At the RPBE//r²SCAN+rVV10 level, the reaction O-H* + O-Hf(OMe)3* → (O)2Hf(OMe)2* + MeOH (later ligand exchange; following O-H* + Hf(OMe)4 → O-Hf(OMe)3* + MeOH; the grafted Hf is bonded to two O of the surface) on hydroxylated monoclinic HfO2(-111), with 2.3 terminal OH and 2.3 bridging OH per nm² (1.31 nm² cell) (remark: not checked against measurements) shows a ΔE_rxn (separated products) of 2.78 eV, an E_rxn to the isolated products, best site sampled of 1.26 eV, a ΔE_r to the adsorbed product state, prior to desorption of 2.05 eV and an energy needed to release the adsorbed product into the gas phase of 0.73 eV.
At the one-shot HSE06 on r²SCAN+rVV10 orbitals and geometries level, a free-standing (001) slab of antipolar orthorhombic (Pbca) Hf₀.₅Zr₀.₅O₂ with 5 cation layers (indexed on a 10.0 × 5.2 × 5.1 Å cell, Hf and Zr in alternate planes, bare) (remark: not checked against measurements; the k-mesh can miss a band edge) shows an ionisation energy (mean of both faces) of 7.83 eV, a mean electron affinity of the two faces of 2.72 eV and a calculated electronic band gap (counting any surface states) of 5.1 eV.